First-principles data

PBEsol gives substitutional gallium on the zinc site in kesterite-type Cu2ZnGeTe4 (on 1 of 4 sublattice sites) an energy of substitution of 0.4 eV.
PBEsol gives substitutional sulfur on the bromine site in monoclinic HfCl2Br2 (space group P2/c, #13) (on 1 of 12 sublattice sites) (remark: doubtful: it includes the strain energy of another functional's geometry) an energy of substitution of 2.4 eV.